DFT results

We ran GGA-PBE on cubic Mo6IrAu in Pm-3 (+1% isotropic strain within the (110) plane) (remark: doubtful: the k-mesh, or the interpolation on it, may be too coarse) and found that its minimum first-shell coordination distance d_min of Au is 2.817 Å.
When monoclinic AuSbS2 in C2/m is calculated with GGA-PBE, the minimum first-shell coordination distance d_min of Au is 2.589 Å and the longest center-to-vertex distance in the Au coordination polyhedron is 2.589 Å.